formula & space group & method & bulk modulus B [GPa] \\
\hline
Ti4N3 & C2/m, no. 12 & r2SCAN & 233 \\
GeAs2Te4 & R3m & r2SCAN+rVV10 & 37 \\